First-principles data

crystal; symmetry; case; method; remark; result
CoPdO2 delafossite; -; -; DFT-r2SCAN; -; N(E) within ~0.4 eV of E_F 0.162 states/eV per atom
iridium disulfide; #205; iron on the iridium site (Fe_Ir), 1 in 8; DFT-r2SCAN; doubtful; N(E) within ~0.4 eV of E_F 0.630 states/eV per atom
MgAl2; I41/amd; under +1.5% of biaxial strain in the (001) plane; WC; -; N(E) within ~0.4 eV of E_F 0.409 states/eV per atom
GeSi4C; #8; -; GFN1-xTB (tight binding); -; N(E) within ~0.4 eV of E_F 0.095 states/eV per atom
SnZrTe4; #164; aluminum on the tin site (Al_Sn), 1 in 4; rVV10; -; N(E) within ~0.4 eV of E_F 0.454 states/eV per atom
AlZr2C MAX phase; #194; neutral antisite aluminum on the zirconium sublattice (Al_Zr), 32-atom cell; DFT-PBE; -; N(E) within ~0.4 eV of E_F 0.407 states/eV per atom
MoW2Nb2; #8; zirconium on the niobium site (Zr_Nb) (8-fold site), 25% Zr; vdW-DF-C09; -; N(E) within ~0.4 eV of E_F 0.701 states/eV per atom
lithium iron arsenide; #129; cadmium on the lithium site (Cd_Li), 1 in 8; DFT-PBE; doubtful; "N(E) within ~0.4 eV of E_F 0.612 states/eV per atom; spin polarization ratio near the Fermi energy -7.82 %; net spin magnetic moment per cell 2.823 μB; largest single-site spin moment (m_max) 1.446 μB"
α-Al11La3; -; zinc on the aluminum site (Zn_Al) (10-fold site), 9.09% Zn; DFT-PBEsol; -; N(E) within ~0.4 eV of E_F 0.324 states/eV per atom
MoW2N3; #187; neutral vacant nitrogen site (Va_N) (next to 3 Mo and 3 W), 24-atom cell; r2SCAN+rVV10; -; N(E) within ~0.4 eV of E_F 0.441 states/eV per atom
NiCoFe2B2; #8; -; DFT-PBEsol; -; "N(E) within ~0.4 eV of E_F 0.870 states/eV per atom; spin polarization ratio near the Fermi energy -38.39 %; largest single-site spin moment (m_max) 1.933 μB; mixing enthalpy with respect to Fmm2 Fe3NiB2 and Fmm2 Co3NiB2 6.376 meV atom⁻¹"
Ti4CN3; #166; neutral vacant titanium site (Va_Ti) (next to 3 C and 3 N), 32-atom cell; DFT (LDA); -; N(E) within ~0.4 eV of E_F 0.316 states/eV per atom
NbMo3As4; Pm; neutral Mo vacancy (site 3 of 3), under -1% of biaxial strain in the (001) plane (on the ordered crystal's own axes), 32-atom cell; r2SCAN+rVV10; -; N(E) within ~0.4 eV of E_F 0.501 states/eV per atom
RuTiHfN3; #156; neutral vacant ruthenium site (Va_Ru), 24-atom cell; DFT-PBEsol; doubtful; N(E) within ~0.4 eV of E_F 0.316 states/eV per atom
Al4TiPtCo2; #38; -; vdW-DF-C09; -; N(E) within ~0.4 eV of E_F 0.663 states/eV per atom
VTa2C3; #15; -; DFT-PBEsol; -; N(E) within ~0.4 eV of E_F 0.437 states/eV per atom
CoReP; #62; -; PW91; -; N(E) within ~0.4 eV of E_F 0.790 states/eV per atom
Co2RhAl; #47; silver on the rhodium site (Ag_Rh), 25% Ag; DFT-PBE; -; "N(E) within ~0.4 eV of E_F 1.284 states/eV per atom; spin polarization ratio near the Fermi energy -45.43 %; net spin magnetic moment per cell 10.19 μB; largest single-site spin moment (m_max) 1.141 μB"
HfTa2C3; Immm; -; DFT (LDA); -; N(E) within ~0.4 eV of E_F 0.268 states/eV per atom
WSiC2; #160; -; DFT-PBE; -; N(E) within ~0.4 eV of E_F 0.415 states/eV per atom
PtSrSb; #187; under +0.75% of biaxial strain in the (0001) plane (on the ordered crystal's own axes); AM05; -; N(E) within ~0.4 eV of E_F 0.479 states/eV per atom
IrCoCu2Al4; P4mm; Ge substituting for Al (next to 4 Cu and 4 Ir), 12.5% Ge; DFT-PBEsol; -; "N(E) within ~0.4 eV of E_F 0.375 states/eV per atom; spin polarization ratio near the Fermi energy -0.89 %; net spin magnetic moment per cell 0.514 μB; largest single-site spin moment (m_max) 0.301 μB"
Cu3Ni3Sb2; #115; germanium on the antimony site (Ge_Sb) (next to 8 Cu and 4 Ni), 1 in 8; DFT-r2SCAN; -; N(E) within ~0.4 eV of E_F 0.482 states/eV per atom
Pt4Ir; #87; gallium on the platinum site (Ga_Pt), 6.25% Ga; rev-vdW-DF2; -; N(E) within ~0.4 eV of E_F 1.276 states/eV per atom